Calculated properties

VHf2Te4 (No. 12) by r²SCAN+rVV10 => bulk modulus 61 GPa
Ca3YPd8 (R3m) by DFT-r2SCAN => bulk modulus 110 GPa